With r²SCAN, we obtain for Ge2La (Cmmm) an unscreened plasma frequency of 5.16 eV, a r.m.s. Fermi speed of 6.73 ×10⁵ m/s, an interconnect figure of merit ρλ of 13.7 ×10⁻¹⁶ Ω m², a minimum unscreened plasma frequency of 3.68 eV, a maximum Drude plasma frequency of 6.82 eV and a ρλ product along the best axis of 8.76 ×10⁻¹⁶ Ω m².

With r2SCAN+rVV10, we obtain for CsCuGd2S3Se (Cmcm) a net magnetization of 0.00 μ_B/atom.

With r2SCAN shifted to the HSE06 gap, we obtain for Cl3ILi4 (Pmn21) a n_a(589 nm) of 1.68, a b-axis refractive index at 589 nm of 1.69 and a RI at 589 nm (along c) of 1.70.

Calculations on Te2Y3 (R-3m) with r2SCAN+rVV10 yield an Y 4d orbital occupancy per atom of 2.1, an occupied Y 4d band centre relative to E_F of -2.26 eV, a Te 5s orbital occupancy per atom of 1.6, an occupied Te 5s band centre relative to E_F of -12.64 eV, a Te 5p orbital occupancy per atom of 4.5 and an occupied Te 5p band centre relative to E_F of -4.34 eV.